{"compound": "rutile GeO2", "space_group": "P42/mnm", "system": "(001) surface, 11.6 Å film", "method": "PBEsol", "mean distance to the nearest neighbour [Å]": 1.836, "distance between the film's outermost nuclei [Å]": 10.45, "shortest distance between two atoms [Å]": 1.797}
{"compound": "In2PSb", "space_group": "P3m1", "system": "(11-20) surface, 8.7 Å film", "method": "PBEsol", "mean distance to the nearest neighbour [Å]": 2.590, "distance between the film's outermost nuclei [Å]": 7.632, "shortest distance between two atoms [Å]": 2.499}
{"compound": "α-titanium (0001)", "system": "d_slab = 9.2 Å", "method": "PBEsol", "mean distance to the nearest neighbour [Å]": 2.707, "distance between the film's outermost nuclei [Å]": 6.662, "shortest distance between two atoms [Å]": 2.707}
{"compound": "Ca1 Cu1 P1 (11-20)", "space_group": "P6_3/mmc", "system": "d_slab = 6.1 Å", "method": "PBE", "mean distance to the nearest neighbour [Å]": 2.466, "distance between the film's outermost nuclei [Å]": 4.239, "shortest distance between two atoms [Å]": 2.243}
{"compound": "BaCuP", "space_group": "P63/mmc", "system": "(11-20) surface, 6.1 Å film", "method": "LDA", "mean distance to the nearest neighbour [Å]": 2.529, "distance between the film's outermost nuclei [Å]": 4.408, "shortest distance between two atoms [Å]": 2.224}
{"compound": "B1 tantalum(IV) carbide (1 1 0)", "system": "d_slab = 7.9 Å", "method": "PBE", "mean distance to the nearest neighbour [Å]": 2.154, "distance between the film's outermost nuclei [Å]": 6.346, "shortest distance between two atoms [Å]": 2.095}
{"compound": "In3 Lu1 (1 1 1)", "space_group": "Pm-3m", "system": "d_slab = 10.4 Å", "method": "PBEsol", "mean distance to the nearest neighbour [Å]": 3.134, "distance between the film's outermost nuclei [Å]": 8.220, "shortest distance between two atoms [Å]": 3.093}
{"compound": "metallic silver (11-20)", "space_group": "R-3m", "system": "d_slab = 4.3 Å", "method": "PBEsol", "mean distance to the nearest neighbour [Å]": 2.765, "distance between the film's outermost nuclei [Å]": 2.745, "shortest distance between two atoms [Å]": 2.736}